formula	space group	system	method	r2SCAN work of adhesion to Cu(111) [J/m²]	Wad/W_coh with Cu(111) (r2SCAN)	r²SCAN-calculated excess energy per unit area of the interface with Cu(111) [J/m²]
Sc8ZrN6	C2/m	partner: Cu(111), face: (3 1 2)	r²SCAN	1.82	0.58	1.09